According to RPBE//rev-vdW-DF2, the reaction Rh(CH2CHCHCH2)(Cp)* → Rh(Cp)* + CH2CHCHCH2* on Rh(211) precovered with 7.3 CO per nm² (1.78 nm² cell) (remark: the saddle has no imaginary mode on a rigid slab; a lower path may have been missed) has a forward activation barrier from the adsorbed reactant of 0.24 eV and a transition-state energy referenced to the vapor-phase reactant of 0.26 eV.